compound  space group  system  theory  remark  result
GdPtP  -  (11-20) surface slab, about 10 Å thick  PBEsol  -  near-Fermi-level density of states (DOS, window half-width ≈ 0.2 eV) 0.383 states/eV per atom; spin polarisation of the electronic states near the Fermi level -5.10 %; maximum atom-resolved spin moment 6.788 μB
tetragonal NdScGe  I4/mmm  (001) face, 7.9 Å film  PBEsol  doubtful: the average over energy may be far from the value at the Fermi level itself, and can even change the other way  near-Fermi-level density of states (DOS, window half-width ≈ 0.2 eV) 2.433 states/eV per atom
tetragonal Rb2RuCl4Br2  I4/mmm  (100) face, 10.7 Å film  PBEsol  -  near-Fermi-level density of states (DOS, window half-width ≈ 0.2 eV) 0.694 states/eV per atom; spin polarisation of the electronic states near the Fermi level -99.95 %; maximum atom-resolved spin moment 1.334 μB
monoclinic Ta2W3S10  Cm  nanosheet, 2 layers  HSE06+D3(BJ)  -  near-Fermi-level density of states (DOS, window half-width ≈ 0.2 eV) 0.231 states/eV per atom
monoclinic TiSnSSe3  Cm  nanosheet, 1 layer  r2SCAN+D3(BJ)  -  near-Fermi-level density of states (DOS, window half-width ≈ 0.2 eV) 0.185 states/eV per atom
PtNi2  Cmcm  (010) surface, 11.0 Å film  r2SCAN+rVV10  -  near-Fermi-level density of states (DOS, window half-width ≈ 0.2 eV) 1.022 states/eV per atom; maximum atom-resolved spin moment 0.960 μB
NbInS2  -  (11-20) surface slab, about 8 Å thick, with Ta for the outermost Nb  PBEsol  doubtful  near-Fermi-level density of states (DOS, window half-width ≈ 0.2 eV) 0.572 states/eV per atom
CaTcF6  Fm-3m  (001) surface, 8.3 Å film  r2SCAN  -  near-Fermi-level density of states (DOS, window half-width ≈ 0.2 eV) 1.908 states/eV per atom
monoclinic Ru4Ni3  C2/m  (001) face, 15.2 Å film  r2SCAN+rVV10  -  near-Fermi-level density of states (DOS, window half-width ≈ 0.2 eV) 1.083 states/eV per atom
orthorhombic La2AuCu  Pmn2_1  (110) face, 7.9 Å film  HSE06  -  near-Fermi-level density of states (DOS, window half-width ≈ 0.2 eV) 0.762 states/eV per atom
tetragonal RuIr3  P4/mmm  (110) face, 9.5 Å film  mBEEF  doubtful  near-Fermi-level density of states (DOS, window half-width ≈ 0.2 eV) 0.982 states/eV per atom
monoclinic BaPtAuBi2  P2_1/m  -  PBEsol  -  near-Fermi-level density of states (DOS, window half-width ≈ 0.2 eV) 0.372 states/eV per atom; Hill shear modulus 22.17 GPa; E_Hill 60.38 GPa; Poisson's ratio (Voigt–Reuss–Hill average) 0.362; aggregate compressional wave velocity VP 2.949 km/s; transverse sound velocity vt of the polycrystalline aggregate 1.372 km/s